DFT results

Within DFT-r2SCAN, the (10-12) trigonal Y2ScS3 surface (P-3m1) is found to have a surface energy per unit area of 0.61 J/m^2.

the (10-2) monoclinic Hf3C2O surface (C2/m) was studied in DFT-r2SCAN, where its surface energy per unit area equals 1.88 J/m^2.

the (1-10) triclinic La8Sc7GaO24 surface (P-1) was studied in DFT-r2SCAN, where its surface energy per unit area equals 1.26 J/m^2.

The (0001) surface of LiSbTe2 (R-3m) was studied in r2SCAN+rVV10 (remark: may be polar), where its surface energy per unit area equals 0.62 J/m^2.

Within DFT-PBEsol, the (211) tetragonal Nb3B2 surface (P4/mbm) is found to have a surface energy per unit area of 3.29 J/m^2.

Within DFT-r2SCAN, the (001) surface of LaY17Bi6O36 (P1) (remark: may be polar) is found to have a surface energy per unit area of 1.07 J/m^2.

the (021) orthorhombic Ca2Rh3Sn5 surface (Cmc2_1) was studied in DFT-r2SCAN, where its surface energy per unit area equals 0.90 J/m^2.

the (210) orthorhombic MgAlSi surface (Pnma) was studied in DFT-PBEsol, where its surface energy per unit area equals 0.81 J/m^2.

the (201) tetragonal V3Si2 surface (P4/mbm) was studied in DFT-PBEsol, where its surface energy per unit area equals 2.40 J/m^2.

Within DFT-r2SCAN, the (10-10) hexagonal BaMg6Zn4 surface (P-6m2) is found to have a surface energy per unit area of 0.74 J/m^2.

the (0001) rhombohedral ordered SnTe0.0625S1.9375 surface (R3m) was studied in DFT-r2SCAN, where its surface energy per unit area equals 0.39 J/m^2.

Within DFT-r2SCAN, the (10-11) hexagonal Li2BaPt3 surface (P6/mmm) is found to have a surface energy per unit area of 0.99 J/m^2.